First-principles data

Formula	Symmetry	Method	D(E) averaged from about 0.4 eV below to about 0.4 eV above EF [states/eV per atom]
tetragonal Co2 Mo1 Ti3	P4/mmm, #123	AM05	0.932